Simulation summary

γ-CuTi-type ZrAg, (001) facet, d_slab = 13.1 Å | GGA-PBEsol | mean nearest-neighbour (NN) spacing: 2.862 angstrom | geometric slab thickness excluding atomic radii: 10.99 angstrom | shortest nearest-neighbor distance: 2.835 angstrom
PtAu [P4/mmm], (101) facet, d_slab = 3.7 Å | GGA-PBEsol | mean nearest-neighbour (NN) spacing: 2.695 angstrom | geometric slab thickness excluding atomic radii: 2.737 angstrom | shortest nearest-neighbor distance: 2.678 angstrom
PtCu₃ [Pmmm], (110) facet, d_slab = 6.5 Å | GGA-PBE | mean nearest-neighbour (NN) spacing: 2.586 angstrom | geometric slab thickness excluding atomic radii: 4.348 angstrom | shortest nearest-neighbor distance: 2.553 angstrom
Al₃PAs₂ [P3m1], (112̄0) facet, d_slab = 7.9 Å | r²SCAN | mean nearest-neighbour (NN) spacing: 2.381 angstrom | geometric slab thickness excluding atomic radii: 6.502 angstrom | shortest nearest-neighbor distance: 2.315 angstrom
AlPb [C2/m], (100) surface, 5.3 Å film | GGA-PBEsol | mean nearest-neighbour (NN) spacing: 2.978 angstrom | geometric slab thickness excluding atomic radii: 2.810 angstrom | shortest nearest-neighbor distance: 2.769 angstrom
CdSiNSb [P3m1], (112̄0) facet, d_slab = 9.8 Å | r²SCAN | mean nearest-neighbour (NN) spacing: 2.030 angstrom | geometric slab thickness excluding atomic radii: 8.695 angstrom | shortest nearest-neighbor distance: 1.626 angstrom
In2BSb3 [Imm2], (100) surface, 6.3 Å film | GGA-PBEsol | mean nearest-neighbour (NN) spacing: 2.458 angstrom | geometric slab thickness excluding atomic radii: 4.906 angstrom | shortest nearest-neighbor distance: 2.237 angstrom
NaLaS2 [I41/amd], (110) surface, 6.1 Å film | GGA-PBEsol | mean nearest-neighbour (NN) spacing: 2.750 angstrom | geometric slab thickness excluding atomic radii: 4.019 angstrom | shortest nearest-neighbor distance: 2.698 angstrom
NbAsP [C2/m], (100) facet, d_slab = 11.9 Å | r²SCAN | mean nearest-neighbour (NN) spacing: 2.446 angstrom | geometric slab thickness excluding atomic radii: 10.28 angstrom | shortest nearest-neighbor distance: 2.181 angstrom
TiNbAlC [P3̄m1], (101̄0) facet, d_slab = 13.3 Å | GGA-PBEsol | mean nearest-neighbour (NN) spacing: 2.278 angstrom | geometric slab thickness excluding atomic radii: 12.01 angstrom | shortest nearest-neighbor distance: 2.025 angstrom
MnFe₂Co [P4mm], (110) facet, d_slab = 4.0 Å | GGA-PBE | mean nearest-neighbour (NN) spacing: 2.400 angstrom | geometric slab thickness excluding atomic radii: 2.899 angstrom | shortest nearest-neighbor distance: 2.353 angstrom
SnGe [Fmmm], (100) facet, d_slab = 11.0 Å | GGA-PBE | mean nearest-neighbour (NN) spacing: 2.727 angstrom | geometric slab thickness excluding atomic radii: 8.398 angstrom | shortest nearest-neighbor distance: 2.573 angstrom
Hf₃TiSSe₇ [Cm], free-standing 2D crystal, number of layers: 1 | PBE+D3(BJ) | mean nearest-neighbour (NN) spacing: 2.552 angstrom | thickness between the outermost atoms: 3.215 angstrom | a-axis lattice constant: 7.330 angstrom | unit cell dimension b: 12.68 angstrom
TaW₂CN₂ [Amm2], (010) facet, d_slab = 13.2 Å | GGA-PBE | mean nearest-neighbour (NN) spacing: 2.158 angstrom | geometric slab thickness excluding atomic radii: 11.47 angstrom | shortest nearest-neighbor distance: 2.043 angstrom
Cs2SnI6 [Fm-3m], (111) surface, 13.9 Å film | GGA-PBE | mean nearest-neighbour (NN) spacing: 3.178 angstrom | geometric slab thickness excluding atomic radii: 10.32 angstrom | shortest nearest-neighbor distance: 2.899 angstrom
GaAl₄As₅ [I4̄], (100) facet, d_slab = 9.0 Å | GGA-PBEsol | mean nearest-neighbour (NN) spacing: 2.491 angstrom | geometric slab thickness excluding atomic radii: 7.914 angstrom | shortest nearest-neighbor distance: 2.443 angstrom
TiO2(B) [C2/m], (110) surface, 10.7 Å film | GGA-PBEsol | mean nearest-neighbour (NN) spacing: 1.826 angstrom | geometric slab thickness excluding atomic radii: 9.789 angstrom | shortest nearest-neighbor distance: 1.758 angstrom
α-Ga₂O₃, (0001) facet, d_slab = 9.0 Å | GGA-PBEsol | mean nearest-neighbour (NN) spacing: 1.880 angstrom | geometric slab thickness excluding atomic radii: 6.839 angstrom | shortest nearest-neighbor distance: 1.782 angstrom
Cu₂HfP₂ [P3̄m1], (0001) facet, d_slab = 6.1 Å | GGA-PBEsol | mean nearest-neighbour (NN) spacing: 2.288 angstrom | geometric slab thickness excluding atomic radii: 3.734 angstrom | shortest nearest-neighbor distance: 2.190 angstrom
wolframite-type ScNbO4 [P2/c], (001) surface, 7.6 Å film | GGA-PBEsol | mean nearest-neighbour (NN) spacing: 1.913 angstrom | geometric slab thickness excluding atomic radii: 6.703 angstrom | shortest nearest-neighbor distance: 1.818 angstrom
TaGe2 [P6222], (0001) surface, 13.6 Å film | GGA-PBE | mean nearest-neighbour (NN) spacing: 2.626 angstrom | geometric slab thickness excluding atomic radii: 11.81 angstrom | shortest nearest-neighbor distance: 2.569 angstrom
Hg₃STe₂ [P3m1], (112̄0) facet, d_slab = 8.9 Å | GGA-PBEsol | mean nearest-neighbour (NN) spacing: 2.629 angstrom | geometric slab thickness excluding atomic radii: 7.577 angstrom | shortest nearest-neighbor distance: 2.473 angstrom
In2GaAs3 [Imm2], (100) surface, 8.4 Å film | GGA-PBEsol | mean nearest-neighbour (NN) spacing: 2.514 angstrom | geometric slab thickness excluding atomic radii: 6.902 angstrom | shortest nearest-neighbor distance: 2.443 angstrom
Ruddlesden–Popper KLaTiO₄, (100) facet, d_slab = 7.6 Å | r²SCAN | mean nearest-neighbour (NN) spacing: 2.094 angstrom | geometric slab thickness excluding atomic radii: 6.091 angstrom | shortest nearest-neighbor distance: 1.709 angstrom
HfSe2 [P63/mmc], sheet, 1 layer | PBE+D3(BJ) | mean nearest-neighbour (NN) spacing: 2.693 angstrom | thickness between the outermost atoms: 3.373 angstrom | a-axis lattice constant: 3.638 angstrom
periclase (MgO), (110) facet, d_slab = 9.0 Å | GGA-PBE | mean nearest-neighbour (NN) spacing: 2.048 angstrom | geometric slab thickness excluding atomic radii: 7.423 angstrom | shortest nearest-neighbor distance: 2.017 angstrom
TaWO₄ [I4₁md], (110) facet, d_slab = 9.8 Å | GGA-PBEsol | mean nearest-neighbour (NN) spacing: 1.954 angstrom | geometric slab thickness excluding atomic radii: 10.08 angstrom | shortest nearest-neighbor distance: 1.881 angstrom
SnGeSb₄Te₈ [C2/m], free-standing 2D crystal, 2L | rev-vdW-DF2 | mean nearest-neighbour (NN) spacing: 3.022 angstrom | thickness between the outermost atoms: 24.80 angstrom | mean spacing of neighbouring layers: 13.77 angstrom
RuCoGa₂ [P4/mmm], (110) facet, d_slab = 8.2 Å | LDA | mean nearest-neighbour (NN) spacing: 2.449 angstrom | geometric slab thickness excluding atomic radii: 6.441 angstrom | shortest nearest-neighbor distance: 2.371 angstrom
Sn₂TeSSe₂ [P2/m], free-standing 2D crystal, 2L | PBE+D3(BJ) | mean nearest-neighbour (NN) spacing: 2.710 angstrom | thickness between the outermost atoms: 9.791 angstrom | mean spacing of neighbouring layers: 6.405 angstrom
MoGeSi [I4mm], (100) facet, d_slab = 4.9 Å | GGA-PBE | mean nearest-neighbour (NN) spacing: 2.502 angstrom | geometric slab thickness excluding atomic radii: 3.652 angstrom | shortest nearest-neighbor distance: 2.362 angstrom
AgAuCd₂Sb₂ [R3m], (112̄0) facet, d_slab = 4.7 Å | GGA-PBE | mean nearest-neighbour (NN) spacing: 2.781 angstrom | geometric slab thickness excluding atomic radii: 3.926 angstrom | shortest nearest-neighbor distance: 2.736 angstrom